DFT results

Within r²SCAN, a Ga atom (bonded to 4 O; to 5 O without the defect; 2.35 Å from the defect) at an O vacancy (charge +2; the missing O was bonded to 3 Ga and 1 Zn; nearest metals Ga at 2.1 Å, Zn at 2.3 Å, Ga at 2.4 Å, Ga at 2.4 Å and Ga at 3.1 Å) in low-density amorphous InGaZnO4 (5.53 g/cm³) (remark: not checked against measurements; a learned potential made the glass; without the cell's charged background, about 0.2 eV higher per unit of positive charge; with the core hole its sign may differ) is found to have a Ga 1s binding energy shift without final-state effects, relative to the Ga average in the defect-free film of 0.06 eV and an initial-state Ga 1s core-level binding energy shift relative to the same atom in the defect-free structure of 0.52 eV.
A Ga atom (bonded to 4 O; 3.24 Å from the defect) at interstitial H (charge +1; as a hydroxyl; nearest metals In at 2.6 Å, In at 2.6 Å, In at 3.0 Å, Ga at 3.2 Å and In at 3.8 Å) in amorphous phase of In-Ga-Zn-O with 3:1:1 cation stoichiometry was studied in r²SCAN (remark: not checked against measurements; a learned potential made the glass; without the cell's charged background, about 0.2 eV higher per unit of positive charge; with the core hole its sign may differ), where its Ga 1s binding energy shift without final-state effects, relative to the Ga average in the defect-free film equals 0.07 eV and its initial-state Ga 1s core-level binding energy shift relative to the same atom in the defect-free structure equals 0.02 eV.